First-principles data

| Compound | Symmetry | System | Theory | Remark | Result |
|---|---|---|---|---|---|
| hexagonal Zr6SiAs2 | P-62m, No. 189 | constrained to the Zr6SiSb2 lattice | DFT (LDA) | - | density of states within about 0.2 eV of the Fermi energy 0.454 states/eV per atom |
| TaNb | P4/mmm | - | DFT-r2SCAN | - | density of states within about 0.4 eV of the Fermi energy 1.361 states/eV per atom; energy relative to the Fd-3m ordering 0.040 meV per atom |
| tetragonal CaMgSn2P4 | I-4, No. 82 | - | DFT (LDA) | - | average electron effective mass 0.15 m0 |
| orthorhombic Au2InSn | Pmmn, No. 59 | starting from the Pmmn structure | MACE-MPA-0 (machine-learned potential) | - | bulk modulus B 68 GPa |
| rhombohedral Sn2Zn5Se2Te5 | R3m, No. 160 | - | DFT-PBEsol | - | cell volume per atom 30 A^3/atom |
| La2Sn2O7 | Fd-3m | +1.5% uniaxial strain along [110] | DFT-r2SCAN | - | cell volume per atom 14 A^3/atom |
| monoclinic La4Pt2Pd2As3P | C2, No. 5 | +1% (001) biaxial strain | DFT-r2SCAN | - | largest As–ligand distance in the first coordination shell 2.583 Å; relative change in the (001) interplanar spacing -0.818 % |
| tetragonal Cs2MoOCl5 | I4mm, No. 107 | - | MACE-MPA-0 (machine-learned potential) | - | bulk modulus B 8 GPa |
| monoclinic Sc4Mn2Fe2Si3Ge | Pm, No. 6 | -3% (010) biaxial strain | DFT-PBEsol | - | density of states within about 0.4 eV of the Fermi energy 0.865 states/eV per atom; spin polarisation in the vicinity of the Fermi level -31.87 %; largest single-site spin moment (m_max) 1.880 Bohr magnetons; strain energy per atom 6.292 meV per atom; mean in-plane stress σ_∥ (positive = tensile) -1.543 GPa |
| rhombohedral As2SSe2 | R-3m, No. 166 | at 2 GPa | HSE06+D3(BJ) | - | theoretical direct band gap 0.508 eV |
| orthorhombic Mn3STe2 | Imm2, No. 44 | constrained to the Zn3STe2 lattice | DFT-HSE06 | - | magnetic moment 2.5 Bohr magnetons per atom |
| SiP2O6F2 | P-3 | - | HSE06+D3(BJ) | - | theoretical direct band gap 8.790 eV |
| monoclinic La8Al2Sb2SeS3 | C2/m, No. 12 | - | DFT-PBEsol | - | cell volume per atom 29 A^3/atom |
| tetragonal Mg2AuInS4 | I-42m, No. 121 | under biaxial strain of +3% in the (001) plane, other dimensions fixed | DFT-r2SCAN | doubtful | reciprocal of the direction-averaged inverse hole effective mass 0.571 m0 |
| monoclinic Mn2Fe3Co2 | Cm, No. 8 | - | DFT-PBEsol | without LO-TO splitting | maximum zone-center phonon frequency (no LO-TO splitting) 321 cm-1 |
| tetragonal K2MgCl2I2 | I4/mmm, No. 139 | at 1 GPa | DFT-HSE06 | - | change in cell volume -4.875 % |
| monoclinic SnVPt2Se8 | P2/m, No. 10 | - | DFT (LDA) | doubtful: it includes the strain energy of another functional's geometry | E_form -0.4 eV/atom |
| tetragonal Cd4MnS4Se | I-4, No. 82 | ferromagnetically ordered | DFT-HSE06 | - | magnetic moment 0.5 Bohr magnetons per atom |
| Ag4In4S6TeSe | P1 | - | DFT-r2SCAN | - | cell volume per atom 26 A^3/atom |
| trigonal WSi7C8 | P3m1, No. 156 | - | PET-OMat-S (machine-learned potential) | - | cell volume per atom 11 A^3/atom |
| trigonal Fe5In | P-3m1, No. 164 | - | PET-OMat-S (machine-learned potential) | - | single-crystal elastic constant C44 51.14 GPa; ν_VRH 0.326; longitudinal sound speed in the polycrystalline material 4.789 km/s; shear sound speed (polycrystalline) 2.435 km/s; Debye temperature from elastic constants 344.8 K |
| rhombohedral AuInSTe | R3m, No. 160 | - | optB88-vdW | - | softest optical mode frequency at q = 0 (negative if unstable) 14.72 cm-1 |
| Li2HgSiSe3Te | P1 | P1 order with 67% unlike pairs | DFT-PBEsol | - | cell volume per atom 25 A^3/atom |
| triclinic BeCu2ZrS4 | P1, No. 1 | - | mBEEF | doubtful: it includes the strain energy of another functional's geometry | energy relative to the I-42m ordering -4.167 meV per atom |